Calculated properties

r²SCAN predicts that the Zn2Si2AsP3 (11-1) surface [#5] (SiP-terminated, with ZnP beneath, from the bulk band edges) has an electron affinity of 4.0 eV.
HSE06 gives the Be_B-Be_B associate in h-boron nitride an association energy for Be_B^{×} + Be_B^{×} + h⁺ -> (Be_B-Be_B)^{•} (energy cost of separating the pair) of 0.63 eV, an association energy for Be_B^{×} + Be_B^{×} -> (Be_B-Be_B)^{×} (energy cost of separating the pair) of 0.61 eV, an association energy for Be_B′ + Be_B^{×} -> (Be_B-Be_B)′ (energy cost of separating the pair) of 0.37 eV and an association energy for Be_B′ + Be_B′ -> (Be_B-Be_B)′′ (energy cost of separating the pair) of -1.21 eV.
HSE06 gives BiMo2O10 [#11] a computed single-layer band gap of 3.39 eV.
r²SCAN predicts that the NbInS2 (0001) surface [#187] (terminated by half a layer of In, with S beneath) has an isotropic surface stress f (tensile positive) of -1.2 N/m.
r2SCAN+rVV10 with HSE06 band edges gives the Li_Mg defect in SnMg2SiAs4 [#82] (site 2c at 0 0.5 0.25, in the growth that favours it most) a charge-state 0 formation energy (EF at the VB maximum) of 1.21 eV and a charge-state -1 formation energy (EF at the VB maximum) of 1.31 eV.
r2SCAN+rVV10 with HSE06 band edges gives the C_O defect in zirconium molybdate [#12] (site 8j at 0.11 0.24 0.82, in the growth that favours it most) a charge-state +4 formation energy (EF at the VB maximum) of -5.41 eV, a charge-state +3 formation energy (EF at the VB maximum) of -1.97 eV, a charge-state +1 formation energy (EF at the VB maximum) of 2.90 eV and a charge-state 0 formation energy (EF at the VB maximum) of 5.77 eV.
r2SCAN+U predicts that the Ni3Mo2O11Te (11-1) surface [#12] (O-terminated, with NiO, O and NiO2 beneath) has an isotropic surface stress f (tensile positive) of 1.0 N/m.
r²SCAN gives the Zn_In-Zn_In associate in indium(III) phosphide an association energy for Zn_In′ + Zn_In′ -> (Zn_In-Zn_In)′′ (energy cost of separating the pair) of -0.30 eV.
r²SCAN predicts that the Zn5Ca (10-10) surface [#191] (Zn-terminated, with 2 Zn beneath) has a work function Φ of 4.2 eV.
r2SCAN with HSE06 band edges gives the Li_Ca defect in Sc2CaS4 [#62] (in the growth that favours it most) (remark: further charges may be stable) a charge-state +1 formation energy (EF at the VB maximum) of 2.01 eV, a charge-state 0 formation energy (EF at the VB maximum) of 1.46 eV and a charge-state -1 formation energy (EF at the VB maximum) of 1.50 eV.
r2SCAN+rVV10 predicts that the ordered Sn0.75Ge0.25Te (001) surface [#123] (terminated by half a layer of SnTe, with SnTe and GeTe beneath) has a vertical relaxation of surface tin (negative towards the centre of the slab) of -0.22 Å and a vertical relaxation of surface tellurium (negative towards the centre of the slab) of -0.02 Å.
r2SCAN+rVV10 with HSE06 band edges predicts that the Sb_Ge defect in CdAg2GeTeSe3 [#8] has an ε(+1/0) − Ev of 0.47 eV and an Ec − ε(+1/0) of 0.23 eV.